First-principles data

[scalar-relativistic LDA] an isolated pair of neutral Ar and Ga atoms, lowest electronic state found, relative to the separate atoms (remark: not checked against measurements): interaction energy at a separation of 1.1 Å = 59.59 eV, interaction energy at a separation of 1.2 Å = 39.92 eV, interaction energy at a separation of 1.3 Å = 26.71 eV, interaction energy at a separation of 1.4 Å = 17.90 eV, interaction energy at a separation of 1.5 Å = 12.05 eV, interaction energy at a separation of 1.6 Å = 8.153 eV